HgCdTeSe [P4/mmm] / r²SCAN / volume per atom: 25.9 Å3/atom
In$_3$AlAs$_2$Sb$_2$ [P3m1, no. 156] / MACE-MPA-0 (machine-learned potential) / volume per atom: 31.1 Å3/atom
LaSn$_2$NbO$_6$ [R-3, no. 148] / SevenNet-0 (machine-learned potential) / volume per atom: 15.9 Å3/atom
Pt$_2$Ag$_3$ [I4/mmm, no. 139] / MACE-MPA-0 (machine-learned potential) / volume per atom: 16.8 Å3/atom